{"compound": "monoclinic As1 Se2", "space_group": "No. 12", "system": "two-dimensional structure, 1 layer", "method": "r2SCAN+rVV10", "ionization energy [eV]": 5.18}